With DD-RSH-CAM, we obtain for fluorine replacing selenium in ZnSe a shortest F–Zn bond length, q = +1 of 2.00 Å, a displacement of F from the lattice site in charge state +1 of 0.61 Å, a shortest F–Zn bond length, q = -1 of 1.94 Å and a displacement of F from the lattice site in charge state -1 of 1.15 Å.